Calculations on Hf3Se5Te (#146) with LDA (remark: doubtful: it includes the strain energy of another functional's geometry) yield a formation energy from the elements of -1.23 eV/atom.

Calculations on SrCa2P2 (#164) with r2SCAN yield a formation energy from the elements of -1.34 eV/atom.

With r2SCAN, we obtain for In6BiPt3 (#8) a formation energy from the elements of -0.37 eV/atom.

Calculations on BaZnCu2P2 (#164) with PET-OMat-S (machine-learned potential) yield a formation energy from the elements of -0.40 eV/atom.

Calculations on Nb10ReNi (#139) with HSE06 yield a formation energy from the elements of -0.07 eV/atom.

Calculations on Al2CrN3 (#12) with PBEsol yield a formation energy from the elements of -1.07 eV/atom.

Calculations on SrZn2GaSn (#44) with PET-MAD-S 1.6 (machine-learned potential) yield a formation energy from the elements of -0.39 eV/atom.

With MACE-MPA-0 (machine-learned potential), we obtain for CaGaTaO5 (C2/c) a formation energy from the elements of -2.85 eV/atom.